First-principles data

1. methylated a-SiO2 (SiOCH model) with 2.8 Si-CH3 and 1.4 OH per nm², RuO4 adsorbed on a full inhibitor layer of butyl(dimethylamino)dimethylsilane (bound by SiMe2(nBu)(NMe2) + H* → SiC6H15* + C2H7N; 0.7 per nm²), supercell area of 1.45 nm²: r2SCAN+rVV10 (remark: one patch of a glass that a learned potential made; the slab may have a lower form) shortest distance from the molecule's Ru to the surface's O 3.21 Å, height of the precursor's Ru above the undisturbed layer's top heavy atom -1.6 Å, net Bader charge of the adsorbed molecule -0.04 e